Crystal	Space group	System	Method	Remark	Result
tetragonal CLaSi2V2	P4/mmm	-	r2SCAN+rVV10	doubtful: it includes the strain energy of another functional's geometry	energy of formation -0.68 eV/atom
orthorhombic Al6Ni3Pt2Ti	Amm2	+1.5% uniaxial strain along [100]	GGA-PBEsol	-	energy relative to the unstrained cell 1.216 meV/atom; uniaxial stress, positive in tension 1.782 GPa
monoclinic F2MnS6	C2/m	spins alternating (010) planes	DD-r2SCANH	-	largest spin moment on one atom 4.621 μB
Ir5CuAl4	P4/mmm	-1.5% biaxial strain in the (001) plane	GGA-PBEsol	-	volume 13.1 Å³/atom
trigonal Cu4In3Sn3	P3m1	-	PET-OMat-S (machine-learned potential)	-	energy of formation 0.00 eV/atom
VMo3S7Te	P3m1	-	r2SCAN+D3(BJ)	-	volume 18.5 Å³/atom
rhombohedral AuCu2GaSc4	R-3m	-	HSE	-	bulk modulus 95 GPa
C4H12F4O2Se2Sn2	P-1	-	rVV10	-	bulk modulus 15 GPa
Ni3Sn	P63/mmc	-1% uniaxial strain along [0001]	r²SCAN	doubtful: the average over energy may be far from the value at the Fermi level itself, and can even change the other way	density of states within about 0.2 eV of the Fermi level 0.567 states/eV per atom
tetragonal Ag3Au5Ti4	I4mm	I4mm order with 60% unlike pairs	r²SCAN	-	density of states within about 0.4 eV of the Fermi level 0.400 states/eV per atom; energy relative to the Imm2 order 1.620 meV/atom
tetragonal In3Os	P4_2/mnm	-	HSE	-	mean electron mass 0.51 m_e
In3AlAs4	P1	-	r²SCAN	-	volume 27.0 Å³/atom